DFT results

bare GaN(10-10) surface, surface Ga atom (bonded to 3 N, and to N of the adsorbate; level with the adsorbate-free surface's top heavy atom) beside intact adsorbed SiH3(NiPr2), adsorbate coverage of 1.01 per nm²; r2SCAN ΔSCF on r2SCAN+rVV10 geometries (remark: its lab check passed, but had no case like this; its calibration, in a metal, may not carry over; at best metastable, as a reacted form is lower); EB(Ga 2p3/2) (adsorbate-free surface E_vac = 0, calibrated to one experimental line): 1121.97 eV
clean (010) surface of β-Ga2O3, surface Ga atom (bonded to H and 3 O; 0.1 Å above the adsorbate-free surface's top heavy atom) beside reacted H2 (split into H (on Ga) and H (on O)), adsorbate coverage of 0.73 per nm²; r2SCAN ΔSCF on r2SCAN+rVV10 geometries (remark: its lab check passed, but had no case like this; the surface is metastable, as it has a lower form; its calibration, in a metal, may not carry over; other products may be lower); EB(Ga 2p3/2) (adsorbate-free surface E_vac = 0, calibrated to one experimental line): 1122.35 eV